Calculated properties

| Compound | Space group | Case | Method | Remark | Highest-frequency Γ mode without LO–TO splitting [cm-1] |
|---|---|---|---|---|---|
| GaAl2 | I4/mmm | at a pressure of 2.5 GPa | PET-OMAD-S (machine-learned potential) | without LO-TO splitting | 299 |